Computed values

m-HfO2(001) on a-SiO2, Hf atom (bonded to 6 O at 2.00 to 2.18 Å; 2.3 Å from the defect's centre; 1.1 Å into the monoclinic HfO2 from the interface) at an O vacancy (charge +2; 0.6 Å into the amorphous SiO2 from the interface) in a stack by r2SCAN ΔSCF on HSE06 geometries (remark: atoms' shifts narrowly missed their lab check; one small model of the interface; atoms move off their sites; the frozen core made Hf's shifts 21% too large in test molecules) => core-level Hf 4f binding-energy shift (relative to the same atom without the defect) 0.75 eV